aluminium arsenite (AlAsO3) (No. 148) was studied in r²SCAN+D4, where its calculated difference between the minimum direct gap and the fundamental band gap of the freestanding monolayer equals 0.44 eV, its isolated-layer ionization energy IE (work function if metallic) equals 6.14 eV, its work function difference ΔΦ between the two faces of a free-standing layer equals 0.00 eV, its calculated band gap increase from bulk to freestanding monolayer equals 0.96 eV and its net sheet magnetisation of a free-standing layer equals 0 μB per nm². Pd2IBrCl2 (No. 1) was studied in r²SCAN+rVV10, where its calculated difference between the minimum direct gap and the fundamental band gap of the freestanding monolayer equals 0.29 eV, its isolated-layer ionization energy IE (work function if metallic) equals 6.06 eV, its work function difference ΔΦ between the two faces of a free-standing layer equals 1.03 eV, its calculated band gap increase from bulk to freestanding monolayer equals 0.34 eV and its net sheet magnetisation of a free-standing layer equals 0 μB per nm². Within r²SCAN+rVV10, monoclinic SiAs (C2/m) is found to have a calculated difference between the minimum direct gap and the fundamental band gap of the freestanding monolayer of 0.13 eV, an isolated-layer ionization energy IE (work function if metallic) of 5.73 eV, a work function difference ΔΦ between the two faces of a free-standing layer of 0.00 eV, a calculated band gap increase from bulk to freestanding monolayer of 0.85 eV and a net sheet magnetisation of a free-standing layer of 0 μB per nm². Within rev-vdW-DF2, lithium phosphorodifluoridate (LiPO2F2) (No. 12) is found to have a calculated difference between the minimum direct gap and the fundamental band gap of the freestanding monolayer of 0.00 eV, an isolated-layer ionization energy IE (work function if metallic) of 8.21 eV, a work function difference ΔΦ between the two faces of a free-standing layer of 0.00 eV, a calculated band gap increase from bulk to freestanding monolayer of 0.24 eV and a net sheet magnetisation of a free-standing layer of 0 μB per nm². AsTeCl (No. 186) was studied in r²SCAN+rVV10, where its calculated difference between the minimum direct gap and the fundamental band gap of the freestanding monolayer equals 0.32 eV, its isolated-layer ionization energy IE (work function if metallic) equals 6.39 eV, its work function difference ΔΦ between the two faces of a free-standing layer equals 1.73 eV, its calculated band gap increase from bulk to freestanding monolayer equals 0.68 eV and its net sheet magnetisation of a free-standing layer equals 0 μB per nm². Within r²SCAN+rVV10, yttrium gold chloride (YAuCl6) (No. 5) is found to have a calculated difference between the minimum direct gap and the fundamental band gap of the freestanding monolayer of 0.00 eV, an isolated-layer ionization energy IE (work function if metallic) of 8.00 eV, a work function difference ΔΦ between the two faces of a free-standing layer of 0.00 eV, a calculated band gap increase from bulk to freestanding monolayer of 0.16 eV and a net sheet magnetisation of a free-standing layer of 0 μB per nm². rhombohedral yttrium oxide chloride was studied in vdW-DF3-opt2, where its calculated difference between the minimum direct gap and the fundamental band gap of the freestanding monolayer equals 0.36 eV, its isolated-layer ionization energy IE (work function if metallic) equals 8.12 eV, its work function difference ΔΦ between the two faces of a free-standing layer equals 0.00 eV, its calculated band gap increase from bulk to freestanding monolayer equals 0.13 eV and its net sheet magnetisation of a free-standing layer equals 0 μB per nm². Within r²SCAN+rVV10, platinum ditelluride (PtTe2) (No. 61) is found to have a calculated difference between the minimum direct gap and the fundamental band gap of the freestanding monolayer of 0.03 eV, an isolated-layer ionization energy IE (work function if metallic) of 5.40 eV, a work function difference ΔΦ between the two faces of a free-standing layer of 0.00 eV, a calculated band gap increase from bulk to freestanding monolayer of 1.01 eV and a net sheet magnetisation of a free-standing layer of 0 μB per nm².